compound; space group; case; functional; computed band gap [eV]
AgAuCaSeSiTe₃; P1; -; LDA; 1.0
NpSi2; C2/c; +3.6% uniaxial strain along [010], other dimensions held; PBEsol; 0.0
Pd₃Al intermetallic; Cmmm; -; LDA; 0.0
KGa₆ intermetallic; Pm-3m; -; HSE06; 0.0